huanzalaite (WMgO4), -0.5% (001) biaxial strain
functional: BLYP
remark: doubtful
hole mass (harmonic mean over directions): 3.917 m_e

monoclinic Zn4CdSeTe4 (Cm), sheared by +3.6% between the [0001] and [1-100] axes
functional: PBEsol
remark: doubtful: it relaxed to a cell whose proportions differ from the given one's by over 8%
hole mass (harmonic mean over directions): 0.237 m_e
energy relative to the unstrained cell: 2.041 meV/atom
shear stress: 0.643 GPa

monoclinic Ag3CuTi4Zr4 (Cm)
functional: PBEsol
volume: 18.1 Å³/atom

triclinic Mg2As2O7 (P-1), at the lattice parameters of Mg2V2O7
functional: PBEsol
remark: doubtful
hole mass (harmonic mean over directions): 4.882 m_e

C4H9N5 (C2/c), -0.5% biaxial strain in the (001) plane
functional: rVV10
remark: doubtful
hole mass (harmonic mean over directions): 3.980 m_e

C15 Al2U, +2.4% strain along [001], no Poisson relaxation
functional: PBEsol
calculated band gap: 0.00 eV
measured: unstrained Al2U (Fd-3m): band gap 0 eV (a metal, no gap)

orthorhombic B4P3As (Amm2)
functional: SevenNet-l3i5 (machine-learned potential)
elastic Debye temperature: 613.8 K

BaPb3 (R-3m)
functional: PET-OMAD-S (machine-learned potential)
volume: 32.7 Å³/atom

orthorhombic PbH3BrClF (Pnma)
functional: HSE06+D3(BJ)
calculated smallest direct gap: 4.017 eV
hole mass (harmonic mean over directions): 2.480 m_e

tetragonal RhYC (P42/mmc)
functional: HSE12s
lowest optical phonon at the zone centre (negative if imaginary): 93.57 cm⁻¹

Ag3TeSe4 (C2/m)
functional: mBEEF
remark: doubtful: it includes the strain energy of another functional's geometry
energy relative to the C2/m order with 42% unlike pairs: 0.029 meV/atom

orthorhombic Pt4Pd2Ge3 (Amm2), -1% strain applied along the [010] axis
functional: PBEsol
volume: 15.0 Å³/atom